HSEsol predicts that Ir2MnTe6(010) (C2/m) (7.9 Å thin film) has a largest spin moment on one atom of 4.388 μB.

PBEsol predicts that a film, in (100) orientation, of Zn2Ge3O8 (~10 Å thick, indexed on the ordered crystal's axes, outermost Zn replaced by Cu) has a largest spin moment on one atom of 0.551 μB.

HSE12s gives HfV3O8 (Cm) a largest spin moment on one atom of 0.852 μB.

HSE06 predicts that MnCoNiSe3 (P21/m) (remark: doubtful) has a largest spin moment on one atom of 4.149 μB.

MS1 gives neutral V_Mg (site 1 of 3) in Mg5Zn3O8 (F222) (calculated in a cell of 32 atoms) a largest spin moment on one atom of 0.258 μB.

r2SCAN+D3(BJ)-ATM predicts that Ba2RuO2Se2(010) (C2/m) (10.0 Å thin film) has a largest spin moment on one atom of 1.312 μB.

LDA predicts that neutral H_i in ScGe2TaO8 (I-4m2) (calculated in a cell of 24 atoms) (remark: doubtful: differences from other cells or methods may come from unequal k-meshes, smearings or other settings) has a largest spin moment on one atom of 0.509 μB.

HSE06 predicts that NbCr2Se6 (C2/m) has a largest spin moment on one atom of 3.035 μB.